Task: estimate the r2SCAN on HSE06 geometries result for the iron–scandium complex (Fe<sub>Ga</sub>–Sc<sub>Ga</sub>) in gallium nitride (charge 0, spin 5/2, about C1 symmetry, nucleus: Ga with 4 N at 1.93 to 1.96 Å, 3.21 Å from the atom with the most spin) (remark: the isotropic part lacks core polarization; in a test radical the isotropic part was over 25% off the all-electron value).
Answer: isotropic ⁶⁹Ga hyperfine coupling a 8.43 MHz and axial ⁶⁹Ga hyperfine coupling b (A∥ = a + 2b) 1.17 MHz